Simulation summary

The titanium–fluorine complex (Ti_{Si}–F_{i}) in 4H-SiC (in its lowest form at each charge) was studied in DFT-r2SCAN (remark: not checked against measurements), where its algebraically smallest eigenvalue of Pij, the elastic dipole tensor, in the -1 charge state with EF at the valence-band edge (positive if the crystal expands) equals 18.2 eV, its elastic dipole P_mid (intermediate eigenvalue, positive for outward expansion of the crystal), charge -1, EF = VBM equals 19.5 eV and its P1 in the -1 charge state for EF = Ev (elastic dipole principal values ordered P1 ≥ P2 ≥ P3, positive for dilatation of the crystal) equals 22.5 eV. Within DD-r²SCAN, Ca on Al's site next to Mg on Al's site in alpha-Al2O3 (space group R-3c) (in its lowest form at each charge) (remark: not checked against measurements) is found to have a lowest eigenvalue of the elastic dipole tensor in charge state 0 (positive for lattice expansion) of 25.1 eV, an intermediate eigenvalue of the elastic dipole tensor in charge state 0 (positive for lattice expansion) of 28.4 eV and a highest principal component of the elastic dipole tensor, P_max (charge state 0, positive for expansion of the host) of 37.8 eV. Within DFT-HSE06, the nitrogen–niobium complex (N_{O}–Nb_{Hf}) in m-HfO2 (in its lowest form at each charge) (remark: not checked against measurements) is found to have a lowest eigenvalue of the elastic dipole tensor in charge state 0 (positive for lattice expansion) of -5.7 eV, an intermediate eigenvalue of the elastic dipole tensor in charge state 0 (positive for lattice expansion) of -3.2 eV and a highest principal component of the elastic dipole tensor, P_max (charge state 0, positive for expansion of the host) of -1.7 eV.